DFT results

bare SrO-terminated tetragonal SrTiO3(001) after adsorption of 7.4 HCl per nm², 1.21 nm² supercell / r²SCAN+rVV10 (remark: a rebuilt layer, which a real surface needn't reach) / pre-modification mean Bader charge of surface Ti that becomes bonded to 1 added Cl: 2.32 e / q_Ti from Bader analysis, averaged over surface Ti with 1 bonded added Cl, after modification: 2.28 e / pre-modification average Ti–O back-bond distance (bonds that remain unbroken) at surface Ti sites that bind 1 added Cl: 1.957 Å / post-modification average Ti–O back-bond distance (unbroken bonds) at surface Ti sites with 1 added Cl: 1.910 Å
GaN(0001) with 0.75 ML F (relative to top-layer Ga) and 7.6 HF nm⁻² adsorbed, 1.05 nm² supercell / r²SCAN+rVV10 (remark: a rebuilt layer, which a real surface needn't reach; the polar slab has an unscreened field) / pre-modification mean Bader charge of surface Ga that becomes bonded to 1 added F: 1.76 e / q_Ga from Bader analysis, averaged over surface Ga with 1 bonded added F, after modification: 1.83 e / average length of intact back bonds to F and N before modification, for surface Ga that bonds to 1 added F: 1.973 Å / avg. length of intact Ga–F/Ga–N back bonds, after modification, surface Ga with 1 added F: 1.985 Å